Formula & Space group & Theory & Calculated E_gap [eV] \\
\hline
La24Ti11GeO60 & #6 & HSE06 & 5.1 \\
Sr6HfO8 & #225 & HSE06 & 5.1 \\
Al2SbP & #122 & DD-RSH-CAM with spin-orbit coupling & 1.8 \\
WMo2O6 & #136 & r2SCAN+U & 1.5 \\
Ag16CdBe7Si8Te32 & #82 & HSEsol & 1.7 \\
Ca7BeGe16O40 & #8 & r2SCANh & 4.5 \\
CsAsBr4 & #2 & HSE06 & 3.5 \\
ZnFeB4C16N16 & P-3m1 & HSE06 & 5.0 \\